Computed values

Within scalar-relativistic LDA, an isolated Ni⁰–Tl⁰ atom pair (lowest potential curve found, separated-atom asymptote set to zero) (remark: not checked against measurements; lacks spin-orbit coupling, which matters here) is found to have a V(r = 1 Å) of 182.3 eV, a V(r = 1.1 Å) of 115.8 eV, a V(r = 1.2 Å) of 73.06 eV, a V(r = 1.3 Å) of 45.69 eV, a V(r = 1.4 Å) of 28.03 eV and a V(r = 1.5 Å) of 16.47 eV. an isolated B⁰–N⁰ atom pair (lowest potential curve found, separated-atom asymptote set to zero) was studied in scalar-relativistic ωB97M-V (remark: not checked against measurements), where its V(r = 0.05 Å) equals 7370.3 eV, its V(r = 0.07 Å) equals 4737.7 eV, its V(r = 0.1 Å) equals 2870.7 eV, its V(r = 0.125 Å) equals 2045.2 eV, its V(r = 0.15 Å) equals 1516.6 eV and its V(r = 0.2 Å) equals 896.2 eV. Within scalar-relativistic LDA, an isolated V⁰–Ag⁰ atom pair (lowest potential curve found, separated-atom asymptote set to zero) (remark: not checked against measurements) is found to have a V(r = 1.2 Å) of 49.21 eV, a V(r = 1.3 Å) of 31.10 eV, a V(r = 1.4 Å) of 19.37 eV, a V(r = 1.5 Å) of 11.80 eV, a V(r = 1.6 Å) of 6.899 eV and a V(r = 1.8 Å) of 1.569 eV. an isolated Nb⁰–Bi⁰ atom pair (lowest potential curve found, separated-atom asymptote set to zero) was studied in scalar-relativistic CCSD(T) (remark: not checked against measurements; lacks spin-orbit coupling, which matters here; less sure, as one determinant describes the pair poorly), where its V(r = 1.5 Å) equals 41.47 eV. an isolated N⁰–Ca⁰ atom pair (lowest potential curve found, separated-atom asymptote set to zero) was studied in scalar-relativistic PBE0 (remark: not checked against measurements; the basis may hold a barely bound electron too tightly), where its V(r = 0.5 Å) equals 382.7 eV. an isolated pair of neutral Cl and Kr atoms (lowest electronic state found, relative to the separate atoms) was studied in scalar-relativistic LDA (remark: not checked against measurements), where its V(r = 0.5 Å) equals 1193.8 eV, its V(r = 0.6 Å) equals 671.5 eV, its V(r = 0.7 Å) equals 414.3 eV, its V(r = 0.8 Å) equals 271.7 eV, its V(r = 0.9 Å) equals 182.1 eV and its V(r = 1 Å) equals 121.9 eV. Within scalar-relativistic PBE0, an isolated P⁰–In⁰ atom pair (lowest potential curve found, separated-atom asymptote set to zero) (remark: not checked against measurements) is found to have a V(r = 2 Å) of -0.276 eV and a V(r = 2.2 Å) of -1.463 eV. an isolated pair of neutral V and Y atoms (lowest electronic state found, relative to the separate atoms) was studied in scalar-relativistic LDA (remark: not checked against measurements), where its V(r = 0.25 Å) equals 9345.6 eV, its V(r = 0.3 Å) equals 6180.5 eV, its V(r = 0.35 Å) equals 4196.5 eV, its V(r = 0.4 Å) equals 2882.0 eV, its V(r = 0.45 Å) equals 2055.9 eV and its V(r = 0.5 Å) equals 1511.0 eV. an isolated N⁰–Pt⁰ atom pair (lowest potential curve found, separated-atom asymptote set to zero) was studied in scalar-relativistic Hartree-Fock (remark: not checked against measurements; lacks spin-orbit coupling, which matters here), where its V(r = 0.8 Å) equals 143.5 eV, its V(r = 0.9 Å) equals 82.13 eV, its V(r = 1 Å) equals 47.41 eV, its V(r = 1.1 Å) equals 27.22 eV, its V(r = 1.2 Å) equals 15.26 eV and its V(r = 1.3 Å) equals 8.261 eV. an isolated S⁰–Tl⁰ atom pair (lowest potential curve found, separated-atom asymptote set to zero) was studied in scalar-relativistic CCSD(T) (remark: not checked against measurements; lacks spin-orbit coupling, which matters here), where its V(r = 1 Å) equals 147.7 eV, its V(r = 1.1 Å) equals 94.97 eV, its V(r = 1.2 Å) equals 61.82 eV, its V(r = 1.3 Å) equals 40.17 eV, its V(r = 1.4 Å) equals 25.64 eV and its V(r = 1.5 Å) equals 15.78 eV. an isolated F⁰–I⁰ atom pair (lowest potential curve found, separated-atom asymptote set to zero) was studied in scalar-relativistic ωB97M-V (remark: not checked against measurements), where its V(r = 0.5 Å) equals 936.0 eV, its V(r = 0.6 Å) equals 533.0 eV, its V(r = 0.7 Å) equals 324.6 eV, its V(r = 0.8 Å) equals 204.0 eV, its V(r = 0.9 Å) equals 126.0 eV and its V(r = 1 Å) equals 75.24 eV. an isolated pair of neutral Rb and Xe atoms (lowest electronic state found, relative to the separate atoms) was studied in scalar-relativistic Hartree-Fock (remark: not checked against measurements), where its V(r = 0.3 Å) equals 11579.1 eV, its V(r = 0.35 Å) equals 7928.6 eV, its V(r = 0.4 Å) equals 5456.0 eV, its V(r = 0.45 Å) equals 3890.0 eV, its V(r = 0.5 Å) equals 2878.6 eV and its V(r = 0.6 Å) equals 1688.4 eV.